DFT results

[PBEsol] ordered Hf₀.₂₅Zr₀.₅Ti₀.₂₅O₂ (space group Pm): calculated band gap = 3.3 eV
[PBEsol] hafnium disulphide (HfS₂), nanosheet: calculated band gap = 1.1 eV